crystal	space group	method	bulk modulus B [GPa]
As2Au3CsRb2	R-3m, #166	r²SCAN	22